- monoclinic InGaZnO$_{4}$ (IGZO) (No. 10), oxygen–indium divacancy, with its cations ordered, on the In site with 6 O neighbours at a mean 2.19 Å and the O site with 3 In + 1 Zn neighbours at a mean 2.12 Å, net spin 1 μB at charge +2 and 2 μB at charge +1, in a metastable form at charge +1: HSE06 hybrid DFT (remark: one charge is never the lowest (negative U); such values missed their lab check) relaxation energy (charge +2, from the geometry of charge +1) 1.02 eV, Huang Rhys factor (charge +2, from the geometry of charge +1) 48, effective phonon energy (charge +2, along the +2/+1 configuration coordinate) 17 meV, effective phonon energy (charge +1, along the +2/+1 configuration coordinate) 15 meV, emission width at 0 K (hole capture at charge +1) 0.43 eV
- monoclinic HfO2 (P21/c), C on O's site, on the O site with 3 Hf neighbours at a mean 2.08 Å, net spin 0 μB at charge +6 and 1 μB at charge +5: DD-r²SCAN (remark: it has rearranged away from the named sites; one charge is never the lowest (negative U); an unsure charge correction; such values missed their lab check) relaxation energy (charge +6, from the geometry of charge +5) 2.27 eV, Huang Rhys factor (charge +6, from the geometry of charge +5) 54, effective phonon energy (charge +6, along the +6/+5 configuration coordinate) 39 meV, relaxation energy (charge +5, from the geometry of charge +6) 1.79 eV, Huang Rhys factor (charge +5, from the geometry of charge +6) 39, effective phonon energy (charge +5, along the +6/+5 configuration coordinate) 42 meV
- wurtzite gallium nitride (No. 186), gallium-on-nitrogen antisite, net spin 2 μB at charge +2 and 3 μB at charge +1: HISS (remark: such values missed their lab check) relaxation energy (charge +2, from the geometry of charge +1) 0.73 eV, Huang Rhys factor (charge +2, from the geometry of charge +1) 27, effective phonon energy (charge +2, along the +2/+1 configuration coordinate) 23 meV, relaxation energy (charge +1, from the geometry of charge +2) 0.91 eV, Huang Rhys factor (charge +1, from the geometry of charge +2) 26, effective phonon energy (charge +1, along the +2/+1 configuration coordinate) 31 meV
- diamond cubic silicon, interstitial nitrogen complexed with antimony on a lattice site, net spin 0 μB at charge +2 and 1 μB at charge +1: r2SCAN meta-GGA (remark: one charge would lose its carrier to a band; such values missed their lab check) relaxation energy (charge +2, from the geometry of charge +1) 0.12 eV, Huang Rhys factor (charge +2, from the geometry of charge +1) 6.6, effective phonon energy (charge +2, along the +2/+1 configuration coordinate) 19 meV, relaxation energy (charge +1, from the geometry of charge +2) 0.11 eV, Huang Rhys factor (charge +1, from the geometry of charge +2) 4.6, effective phonon energy (charge +1, along the +2/+1 configuration coordinate) 24 meV
- α-quartz silica (No. 154), interstitial potassium, net spin 1 μB at charge 0 and 0 μB at charge -1, in a metastable form at charge 0: r2SCAN meta-GGA (remark: one charge is never the lowest (negative U); such values missed their lab check) relaxation energy (charge 0, from the geometry of charge -1) 2.42 eV, Huang Rhys factor (charge 0, from the geometry of charge -1) 94, effective phonon energy (charge 0, along the 0/-1 configuration coordinate) 23 meV, relaxation energy (charge -1, from the geometry of charge 0) 1.80 eV, Huang Rhys factor (charge -1, from the geometry of charge 0) 57, effective phonon energy (charge -1, along the 0/-1 configuration coordinate) 27 meV
- 4H-SiC (P63mc), interstitial C, net spin 1 μB at charge +1 and 2 μB at charge 0: r2SCAN meta-GGA (remark: the spin is unsure; such values missed their lab check) relaxation energy (charge +1, from the geometry of charge 0) 0.41 eV, Huang Rhys factor (charge +1, from the geometry of charge 0) 5.7, effective phonon energy (charge +1, along the +1/0 configuration coordinate) 65 meV, relaxation energy (charge 0, from the geometry of charge +1) 0.43 eV, Huang Rhys factor (charge 0, from the geometry of charge +1) 5.8, effective phonon energy (charge 0, along the +1/0 configuration coordinate) 68 meV
- β-silicon nitride (No. 176), antimony-on-silicon substitution, net spin 1 μB at charge 0 and 0 μB at charge -1, in a metastable form at charge 0: HISS (remark: it has rearranged away from the named sites; one charge is never the lowest (negative U); such values missed their lab check) relaxation energy (charge 0, from the geometry of charge -1) 0.99 eV, Huang Rhys factor (charge 0, from the geometry of charge -1) 13, effective phonon energy (charge 0, along the 0/-1 configuration coordinate) 71 meV, relaxation energy (charge -1, from the geometry of charge 0) 1.04 eV, Huang Rhys factor (charge -1, from the geometry of charge 0) 12, effective phonon energy (charge -1, along the 0/-1 configuration coordinate) 79 meV